First-principles data

Q: What does DFT (r2SCAN) give for NaHSe (space group P2$_{1}$/m)?
A: The m$_{e}$* is 0.30 m₀.

Q: What does MGGAC give for CsCuC2 (space group P4/mmm) (on the lattice of RbCuC2)?
A: The m$_{e}$* is 0.44 m₀.